[r2SCAN+U] Cu4O(PO4)2 [Pnma]: free path beyond which half of the heat is carried at 300 K by the Boltzmann equation in r2SCAN+U = 36.6 nm, share of the heat-carrying phonons' scattering that is by four-phonon collisions at 300 K by the Boltzmann equation in r2SCAN+U = 16.9 %
[r2SCAN+U] Ni4Ta2O9 [P-3c1]: free path beyond which half of the heat is carried at 300 K by the Boltzmann equation in r2SCAN+U = 83.5 nm, share of the heat-carrying phonons' scattering that is by four-phonon collisions at 300 K by the Boltzmann equation in r2SCAN+U = 4.7 %, rise in the lattice thermal conductivity in r2SCAN+U at 300 K with one isotope of each element = 0.92 %